Computed values

Compound, Space group, Theory, Result
K2LuIO6, Fm-3m, r2SCAN, shortest I–O distance 1.88 Å; shortest Lu–O distance 2.19 Å; shortest K–O distance 2.88 Å
rhombohedral TcBaLi3N3, R-3, r2SCAN, electric field gradient (EFG) V_zz at nitrogen nuclei -2.60 ×10²¹ V/m²; EFG asymmetry (N) 0.07; N quadrupolar coupling magnitude 1.29 MHz; highest-frequency N NQR line 0.986 MHz
Cu2TcCl6, R-3, r²SCAN+rVV10, electron mass m* in the basal (ab) plane 2.7 m_0; c-axis electron effective mass 7.0 m_0
tetragonal Sn4ZnAu3La2, P-4m2, r2SCAN, volume per atom 24.1 Å³/atom